Calculated properties

Task: estimate the r2SCAN+rVV10//rev-vdW-DF2 result for the reaction (CH3)2NNH2* → CH3N(CH2)NH2* + H* on Ir(111) precovered with 1.9 (MeCp) per nm² (1.61 nm² cell) (remark: the same calculation in rev-vdW-DF2 missed its lab check on clean surfaces' barriers).
Answer: activation barrier from the adsorbed reactant 0.75 eV

Q: What does r2SCAN+rVV10 give for a single Si atom adsorbed on Nb(100) (remark: not checked against measurements)?
A: The adsorption energy from the free atom (negative if bound) is -6.928 eV.

Task: estimate the PBEsol (partly with r2SCAN force constants) + T-matrix and Boltzmann transport result for a platinum interstitial in β-silicon nitride (neutral defect, directionally averaged) (remark: the same calculation in r2SCAN missed its lab check; may not be converged in the phonon mesh; the change in the bonds probably reaches beyond the atoms calculated; this method makes the pure crystal's conductivity far too high; a defect's relative effect may be much too large).
Answer: threshold defect concentration (lowering the lattice thermal conductivity at 300 K by 10%) 5.7e+18 cm⁻³ and threshold defect concentration (lowering the lattice thermal conductivity at 300 K by 50%) 9.9e+19 cm⁻³

Q: What does ωB97X-D3(BJ) give for the initial complex formed between In(CH3)2F and HF in the gas phase before protolytic cleavage to In(CH3)F2 and CH4 (2S+1 = 1)?
A: The In-C distance (bond that the reaction breaks) is 2.11 Å, the In-C Mayer bond order (bond that the reaction breaks) is 1.08, the H-F distance (bond that the reaction breaks) is 1.04 Å, the H-F Mayer bond order (bond that the reaction breaks) is 0.68, the In-F distance (bond that the reaction forms) is 2.36 Å and the In-F Mayer bond order (bond that the reaction forms) is 0.27.

Task: estimate the r²SCAN result for an O atom (bonded to 1 In, 1 Ga and 2 Zn; 3.76 Å from the defect) at an O vacancy holding one H (charge +1; as H on metal; the missing O was bonded to 1 In and 2 Zn; nearest metals Zn at 1.9 Å, In at 1.9 Å, Zn at 1.9 Å, Ga at 3.5 Å and Ga at 3.7 Å) in amorphous indium gallium zinc oxide with an atomic ratio of In:Ga:Zn = 1:2:1 (remark: such values missed their lab check; a learned potential made the glass; includes a lasting rearrangement of the glass; the sign means little, as η is near 1).
Answer: quadrupole coupling C_Q of ¹⁷O -1.11 MHz and field-gradient asymmetry η 0.95

Q: What does r²SCAN give for the recoil ejection of Mo from the surface of (100)-oriented molybdenum with 5.1 × 10¹⁴ nitrogen atoms/cm² added to its bare surface (0 K, 0.79 nm² cell, Mo kicked outward along the normal, 9 Mo-Mo and 2 Mo-N bonds to the surface, 0.44 Å below the topmost atom) (remark: this method missed its lab check on differences between elements' cohesive energies)?
A: The frozen-atom removal energy (to take neutral Mo far away with every atom frozen) is 7.63 eV.

Q: What does r²SCAN give for an In atom (bonded to 5 O; 3.53 Å from the defect) at an O vacancy holding one H (charge -1; as H on metal; the missing O was bonded to 3 In and 1 Zn; nearest metals In at 1.8 Å, In at 2.3 Å, Zn at 2.7 Å, In at 3.7 Å and In at 3.8 Å) in amorphous indium zinc oxide with an atomic In:Zn ratio of 2:1 (remark: such values missed their lab check, which had only other elements; a learned potential made the glass; it may ionize in a larger cell; metals trap two of the electrons, and in HSE06 such forms are almost never as stable as charge +1; the sign means little, as η is near 1)?
A: The quadrupole coupling C_Q of ¹¹⁵In is -244 MHz and the field-gradient asymmetry η is 0.97.

Q: What does ωB97M-V/SMD//B3LYP-D4 with no outer waters give for [Sc(C6H5O2)(H2O)6]²⁺(aq) (pentagonal bipyramidal, singlet, ligand bound by 1 phenolic O, protonated at phenolic O; ligand, in any protonation state: catecholate)?
A: The intrinsic atomic orbital charge on Sc is 1.43 e, the intrinsic atomic orbital charge on the catecholate ligand is -0.40 e, the mean intrinsic atomic orbital charge per water ligand is 0.16 e and the intrinsic atomic orbital charge on the most positive H is 0.441 e.

Q: What does RPBE//rev-vdW-DF2 give for SiH3N(CH3)2 on Ni/Si-terminated NiSi(111) with 8.6 preadsorbed CO per nm² (periodic surface cell of 1.16 square nanometres) (remark: the same calculation in rev-vdW-DF2 missed its lab check on clean surfaces; the surface itself rearranges)?
A: The adsorption energy (negative if bound) is 0.37 eV.

Task: estimate the PBEsol ΔSCF on r2SCAN+rVV10 geometries result for a Zn atom (in C2H5Zn; bonded to C, and to 2 O and Ga of the surface) of reacted ZnEt2 (split into C2H5Zn (on Ga and O) and C2H5 (on Ga)) on bare β-Ga2O3(010) (coverage 0.73 per nm²) (remark: its lab check passed, but had no case like this; the surface is metastable, as it has a lower form; its calibration, in a metal, may not carry over; other products may be lower).
Answer: core-level Zn 2p3/2 binding energy (from the vacuum level of the adsorbate-free surface, calibrated to one measured line) 1028.50 eV

Task: estimate the RPBE on rescaled r2SCAN geometries result for the V_Ti–Br complex in dititanium nitride in P42/mnm (remark: not checked against measurements).
Answer: log10 of the vacancies per host atom needed to trap half of the Br (100 °C) -45.8, log10 of the vacancies per host atom needed to trap half of the Br (400 °C) -25.5 and log10 of the vacancies per host atom needed to trap half of the Br (800 °C) -16.0

Q: What does binary-encounter-Bethe (BEB) theory on G0W0 levels//ωB97X-D3(BJ) give for gaseous SiH3(SMe) (name: (methanethiolato)silane) (remark: not checked against measurements)?
A: The total electron-impact ionization cross section at 70 eV is 11.7 Å², the total electron-impact ionization cross section at 100 eV is 10.9 Å², the total electron-impact ionization cross section at 200 eV is 8.19 Å², the total electron-impact ionization cross section at 500 eV is 4.58 Å² and the total electron-impact ionization cross section at 1000 eV is 2.72 Å².

Task: estimate the binary-encounter-Bethe (BEB) theory on Hartree-Fock orbitals with an ωB97M-V threshold result for gaseous La(vinyl)3 (name: trivinyllanthanum) (remark: not checked against measurements).
Answer: electron-impact ionization rate coefficient (Maxwellian electrons, kT = 2 eV) 9.8e-16 m³/s, electron-impact ionization rate coefficient (Maxwellian electrons, kT = 3 eV) 6.6e-15 m³/s, electron-impact ionization rate coefficient (Maxwellian electrons, kT = 5 eV) 3.6e-14 m³/s and electron-impact ionization rate coefficient (Maxwellian electrons, kT = 10 eV) 1.6e-13 m³/s

Q: What does ωB97X-D3(BJ) give for the Nb(CH3)3Cl2···OH pre-reaction complex for gas-phase abstraction leading to Nb(CH2)(CH3)2Cl2 + H2O (2S+1 = 2)?
A: The entropy at 298 K and 1 bar relative to the separated reactants is -143.3 J/(mol K), the Nb-O distance (additional bond between the two reactants) is 2.12 Å, the Nb-O Mayer bond order (additional bond between the two reactants) is 0.56, the Cl-O distance (additional bond between the two reactants) is 2.27 Å, the Cl-O Mayer bond order (additional bond between the two reactants) is 0.42 and the total Hirshfeld charge on the first reactant's atoms is 0.04 e.

Task: estimate the DD-RSH-CAM result for zirconium incorporated on the aluminum sublattice in Al4Sb3As in P-43m (atomically ordered alloy) (remark: this method missed its lab check on levels).
Answer: zero phonon line (hole capture at charge 0) 0.88 eV, relaxation energy (hole capture at charge 0) 0.09 eV, emission peak if radiative (hole capture at charge 0) 0.80 eV and emission width at 300 K (hole capture at charge 0) 0.16 eV

Task: estimate the PBEsol on r2SCAN geometries result for dissolved Os in Mo2C in Pbcn (rich limits set by the pure elements or spontaneous vacancies, ignoring other compounds) (remark: not checked against measurements).
Answer: equilibrium activation energy of diffusion as an interstitial, from its most stable site (Mo-rich) 5.63 eV and equilibrium activation energy of diffusion as an interstitial, from its most stable site (C-rich) 5.93 eV

Task: estimate the DD-r2SCAN result for Al on Zr's site next to Ti on Hf's site in HfZrO4 in Pc (an ordered alloy, in its lowest form at each charge) (remark: the pair may not be bound; the supercell may bias an open shell's anisotropy; not checked against measurements).
Answer: slope of the formation energy with tensile biaxial strain in the (001) plane (charge -3, Fermi level at the valence band top) -10 meV/% and slope of the formation energy with tensile strain under uniaxial stress along [100] (charge -3, Fermi level at the valence band top) 12 meV/%

Task: estimate the HISS result for Li on Ga's site next to Sc on Ga's site in wurtzite GaN in P63mc (net spin 3 μB at charge +1 and 2 μB at charge 0) (remark: the same atoms are lower as another defect; the spin is unsure; from an extrapolated curve; such barriers missed their lab check, and real ones can be far lower).
Answer: classical capture barrier from the configuration-coordinate curves (electron capture at charge +1) 2.05 eV

Task: estimate the transition-state theory on r2SCAN+rVV10 result for the ligand transfer F* + GeCl4 → Cl* + GeFCl3, which hands Cl to a top Si atom (originally bonded to 3 O and 1 F) on am-SiO2 with 4.1 F per nm² of surface (in-plane supercell area: 1.45 nm2) (remark: this method missed its lab check on barriers; one patch of a glass that a learned potential made; the surface is metastable, as it has a lower form).
Answer: log10 of the rate of crossing the barrier in s⁻¹ (from the gas at 1 Torr, per free site, 150 °C) -17.7, log10 of the rate of crossing the barrier in s⁻¹ (from the gas at 1 Torr, per free site, 250 °C) -14.2, log10 of the rate of crossing the barrier in s⁻¹ (from the gas at 1 Torr, per free site, 350 °C) -11.7, log10 of the rate constant of crossing the barrier in s⁻¹ (from the adsorbed state, 150 °C) -12.3, log10 of the rate constant of crossing the barrier in s⁻¹ (from the adsorbed state, 250 °C) -7.7 and log10 of the rate constant of crossing the barrier in s⁻¹ (from the adsorbed state, 350 °C) -4.5

Q: What does binary-encounter-Bethe (BEB) theory on G0W0 levels//ωB97X-D3(BJ) give for gaseous SnF (name: tin monofluoride) (remark: this method missed its lab check)?
A: The peak total electron-impact ionization cross section is 5.46 Å².

Task: estimate the LAK on r2SCAN geometries result for an O atom (bonded to 1 In, 1 Ga and 2 Zn; 2.71 Å from the defect) at an O vacancy holding two H (charge 0; as two H on metals; the missing O was bonded to 2 In, 1 Ga and 1 Zn; nearest metals Zn at 2.1 Å, Ga at 2.1 Å, In at 2.2 Å, In at 2.3 Å and In at 3.4 Å) in amorphous indium gallium zinc oxide with an atomic ratio of In:Ga:Zn = 5:1:3 (remark: such values missed their lab check; a learned potential made the glass).
Answer: quadrupole coupling C_Q of ¹⁷O -2.43 MHz

Task: estimate the transition-state theory on r2SCAN+rVV10 with PBEsol's prefactor result for one adsorbed niobium atom at a step with a triangular microfacet (B type) on the (111) surface of palladium (remark: this method missed its lab check on barriers; the adatom is metastable, as it's lower once it enters or rearranges the surface; the slab's magnetism may be an artefact; the prefactor is assumed, and may be tenfold off).
Answer: rate per path of descending the step by exchange (25 °C) 3.4e+10 s⁻¹ and rate per path of descending the step by exchange (100 °C) 8.8e+10 s⁻¹

Q: What does r2SCAN ΔSCF on HSE06 geometries give for a Si atom (bonded to 4 N at 1.66 to 1.85 Å; 2.8 Å from the defect's centre; 4.5 Å into the amorphous Si3N4 from the other interface) at a Si dangling bond (backed by three N) with Sb in place of the Si (charge +1; spin moment 1 μB; 6.7 Å into the amorphous Si3N4 from the interface) in a stack of SiO2 on Si3N4 (remark: atoms' shifts narrowly missed their lab check; one small model of the interface; the mean of any spin-split line; the frozen core made Si's shifts 12% too large in test molecules)?
A: The core-level Si 2p binding-energy shift (relative to the same atom without the defect) is 0.33 eV.

Q: What does LAK ΔSCF on r2SCAN geometries give for an O atom (neighbours Ga at 1.93 Å (which has 4 O), Ga at 1.93 Å (4 O), Zn at 1.99 Å (4 O), Zn at 2.16 Å (4 O); 1.76 Å from the defect) at an O vacancy (charge +2; the missing O was bonded to 1 In, 1 Ga and 2 Zn; nearest metals Ga at 2.0 Å, Zn at 2.1 Å, Zn at 2.5 Å, In at 2.7 Å and Ga at 3.5 Å) in amorphous indium gallium zinc oxide with an atomic ratio of In:Ga:Zn = 1:3:2 (remark: not checked against measurements; a learned potential made the glass; includes a lasting rearrangement of the glass; without the cell's charged background, about 0.2 eV higher per unit of positive charge)?
A: The core-level O 1s binding-energy shift (relative to its element's mean in the defect-free film) is 0.97 eV.

Task: estimate the DLPNO-CCSD(T)/CBS//B3LYP-D4 plus ωB97M-V/SMD solvation result for the aqueous reaction with reactants H2O and Si(OH)2(CH2OH)(OSiH3) and products Si(OH)3(CH2OH) and SiH3(OH) (undissociated species, c = 1 mol/L, pure H2O as implicit solvent only) (remark: checked against only a few measurements).
Answer: Gibbs energy of reaction at 25 °C 8.3 kJ/mol

Task: estimate the RPBE//r2SCAN+rVV10 result for the reaction Al(NH2)2* + F* + NH3(g) → Al(NH2)3* + HF(g) at a top Al atom (originally bonded to 3 O and 3 F) on (0001) surface of fluorinated α-Al2O3, 15.3 F atoms/nm² (in-plane supercell area: 1.37 nm2) (remark: not checked against measurements; a state may be metastable).
Answer: reaction energy of the ligand's uptake 1.19 eV

Q: What does RPBE//rev-vdW-DF2 give for the reaction H2* + Cl* → HCl* + H* on Si-terminated tetragonal MoSi2(112) precovered with 8.1 Cl per nm² (periodic surface cell of 1.24 square nanometres) (remark: the layer has a lower arrangement that the search missed; the surface itself rearranges; the layer rearranges into a lower form than its reference; may include a further rebuilding of the surface)?
A: The energy of the transition state less that on the clean surface, both relative to the gas is 1.82 eV.

Q: What does PBEsol on r2SCAN+rVV10 geometries give for a free-standing (110) film of 6 cation layers cut from rutile (P42/mnm) TiO2 (2×1 cell, bare, doped with 2 Lu for Ti and 1 O vacancy per 38 Å² cell, dopants in the outermost cation layer) (remark: the same calculation in r2SCAN+rVV10 missed its lab check)?
A: The segregation energy from the film's middle (negative if favorable) is -0.554 eV per Lu.

Q: What does RPBE on r2SCAN+rVV10 geometries give for single Ta atom on free-standing monolayer 1H-MoTe2 with one Te of the top layer substituted by O (remark: the same calculation in r2SCAN+rVV10 missed its lab check; the top is a crossing of two electronic states; the path crosses beside the opening)?
A: The energy relative to the free atom (at the transition state for passing through) is -1.41 eV and the energy relative to an adatom on the pristine sheet (at the transition state for passing through) is 0.25 eV.

Task: estimate the DD-PBE0 on HSE06 geometries result for Ga on As's site next to N on As's site in zinc-blende GaAs in F-43m (charge -1, spin 1/2, about C1 symmetry, nucleus: As with 4 Ga at 2.46 to 2.51 Å, 3.88 Å from the atom with the most spin) (remark: the isotropic part lacks core polarization).
Answer: isotropic ⁷⁵As hyperfine coupling a 39.6 MHz and axial ⁷⁵As hyperfine coupling b (A∥ = a + 2b) 20.5 MHz

Q: What does r²SCAN give for a Zn atom (bonded to 3 O and 1 H; to 4 O without the defect; 1.76 Å from the defect) at interstitial H (charge -1; as H on metal; nearest metals Zn at 1.7 Å, Zn at 1.8 Å, Zn at 2.7 Å, Zn at 3.0 Å and Zn at 3.3 Å) in amorphous gallium zinc oxide with an atomic Ga:Zn ratio of 1:2 (remark: such values missed their lab check; a learned potential made the glass; usually not the lowest form at this charge; includes a lasting rearrangement of the glass)?
A: The quadrupole coupling C_Q of ⁶⁷Zn is 13.5 MHz and the field-gradient asymmetry η is 0.34.

Q: What does r2SCAN+rVV10 give for the band of the antisymmetric deformation of CH3 bonded to Si (6 modes per cell) at the reacting site after the step SiMe3(NMe2) → SiMe3* + NMe2* on bare h-La2O3(0001) (slab model with a cell area of 1.2 nm²) (remark: such values missed their lab check in r2SCAN+rVV10; the product may have lower forms)?
A: The harmonic wavenumber of the band's lowest mode is 1429 cm-1, the harmonic wavenumber of the band's highest mode is 1475 cm-1, the harmonic wavenumber (as seen by a field normal to the surface) is 1469 cm-1 and the harmonic wavenumber (as seen by a field parallel to the surface) is 1441 cm-1.